| compound | space group | case | method | result |
|---|---|---|---|---|
| NaCl-type tin antimonide | - | - | r2SCAN meta-GGA | lowest plasma frequency of any direction 8.67 eV; highest plasma frequency of any direction 8.67 eV; root-mean-square Fermi velocity 14.38 10⁵ m/s; resistivity times mean free path 9.9 10⁻¹⁶ Ω m²; resistivity times mean free path, along the best axis 9.9 10⁻¹⁶ Ω m²; resistivity times mean free path, along the worst axis 9.9 10⁻¹⁶ Ω m² |
| AuTe2Br | Cmcm, No. 63 | - | r²SCAN+rVV10 | ratio of the highest to the middle plasma frequency 1.4 |
| LuZn3N3 | P6_3/mmc, No. 194 | - | HSE06 hybrid DFT | formation energy -0.52 eV/atom |
| InGa2AsP2 | Imm2, No. 44 | temperature: 300, carriers: holes, doping: 19 | r²SCAN's bands with HSE06's correction to the gap (with spin-orbit coupling) | computed band gap with spin-orbit coupling 1.58 eV |
| RaAsS3 | P2_1/c, No. 14 | - | G₀W₀@r²SCAN, before the exciton | computed band gap by G0W0, before the exciton 3.91 eV |
| Sr2HgAs2 | Cmc2_1, No. 36 | - | r²SCAN+rVV10 | computed band gap 0.41 eV |
| TlAs | R-3m | - | isotropic Eliashberg theory in PBEsol | superconducting temperature by isotropic Eliashberg theory 3.4 K |
| TlScS2 | P6_3/mmc, No. 194 | - | r2SCAN meta-GGA | electronic permittivity by r2SCAN 8.03 |